Simulation summary

ordered Mo₀.₂₅W₀.₇₅Au₂ in Imm2 by r²SCAN => crystal density 18.38 g cm⁻³, mean nearest-neighbour distance 2.753 Å, lattice constant a 8.489 Å, unit cell dimension b 9.456 Å, c 5.003 Å, average distance between Mo and its 12 nearest neighbours 2.866 Å
BiNa₃K₃Sb in Cm by PBEsol => crystal density 2.999 g cm⁻³, mean nearest-neighbour distance 3.338 Å, lattice constant a 23.38 Å, unit cell dimension b 5.573 Å, c 9.646 Å, conventional unit cell angle β 114.4 °
HgZnMg₂Se₄ in Cm by PBEsol => crystal density 5.067 g cm⁻³, mean nearest-neighbour distance 2.516 Å, lattice constant a 13.90 Å, unit cell dimension b 4.186 Å, c 7.214 Å, conventional unit cell angle β 100.2 °
Rh₄Sc₃YTe₄ in P-43m by HSE06 => crystal density 7.566 g cm⁻³, mean nearest-neighbour distance 2.715 Å, lattice constant a 6.312 Å, average distance between Sc and its 4 nearest neighbours 2.715 Å, average distance between Y and its 4 nearest neighbours 2.789 Å